Calculated properties

| Compound | Space group | Functional | Theoretical E_g [eV] |
|---|---|---|---|
| Ba4ZnAg2Al | Pmm2 | GAM | 0.00 |
| La2InGa | P4/mmm, No. 123 | HISS+SOC | 0.00 |